{"compound": "tetragonal Ca4 Hf3 O10", "space_group": "I4/mmm, no. 139", "system": "in the unit cell of Sr4Hf3O10", "method": "mBJ", "hole mass (harmonic mean over directions) [m_e]": 1.843}
{"compound": "Sc3Au2In", "space_group": "P4/mmm", "method": "DFT (PBEsol)", "density of states within about 0.2 eV of the Fermi level [states/eV per atom]": 0.779, "shear modulus (Hill average) [GPa]": 35.40, "Young's modulus (Hill average) [GPa]": 94.77, "elastic constant C11 [GPa]": 126.9, "elastic constant C12 [GPa]": 84.98, "elastic constant C13 [GPa]": 86.83}
{"compound": "cubic Al1 Ni1 Tc1 Ti1", "space_group": "F-43m, no. 216", "system": "in the unit cell of TiTcPtAl", "method": "MS2", "calculated band gap [eV]": 0.00}
{"compound": "orthorhombic B4 Ni2 Ta1", "space_group": "Immm, no. 71", "system": "at 1.5 GPa", "method": "DFT (r2SCAN)", "longest distance from B to its first shell of neighbours [Å]": 1.838, "change in volume [%]": -0.531}
{"compound": "tetragonal P1 S1 Sb1", "space_group": "P4/nmm, no. 129", "system": "in the unit cell of SbPSe", "method": "DFT (r2SCAN)", "density of states within about 0.2 eV of the Fermi level [states/eV per atom]": 0.337}
{"compound": "beta-SnSe", "space_group": "Cmcm", "method": "rVV10", "calculated band gap [eV]": 0.38, "measured": "SnSe (orthorhombic distorted rock salt): band gap = 0.9 eV (300 K, indirect)"}
{"compound": "orthorhombic Al4 Ni1 Ti1", "space_group": "F222, no. 22", "method": "DFT (r2SCAN)", "density of states within about 0.4 eV of the Fermi level [states/eV per atom]": 0.694}
{"compound": "tetragonal Ni3 P2", "space_group": "P-4m2, no. 115", "system": "+2% [100] uniaxial strain", "method": "hybrid DFT (HSE06)", "density of states within about 0.2 eV of the Fermi level [states/eV per atom]": 0.408, "energy relative to the unstrained cell [meV/atom]": -0.697, "uniaxial stress, positive in tension [GPa]": -0.587}
{"compound": "rhombohedral Ga1 Ge4 In3 O14", "space_group": "R-3m, no. 166", "method": "DFT (PBEsol)", "mean electron mass [m_e]": 0.19}
{"compound": "tetragonal Na1 Nb1 O6 W1", "space_group": "P-42_1m, no. 113", "method": "DFT (PBEsol)", "onset of strong absorption (10 per μm) [eV]": 3.133, "reflectance at 589 nm [%]": 20.31, "refractive index at 589 nm": 2.641, "extinction coefficient at 589 nm": 0.000, "refractive index at 193 nm": 1.595, "extinction coefficient at 193 nm": 0.801}
{"compound": "orthorhombic Sn1 Te3", "space_group": "Cmcm, no. 63", "method": "DFT (r2SCAN)", "density of states within about 0.2 eV of the Fermi level [states/eV per atom]": 0.526}
{"compound": "orthorhombic As1 Rb2 Tl1", "space_group": "Amm2, no. 38", "method": "CAM-B3LYP", "volume [Å³/atom]": 40.4}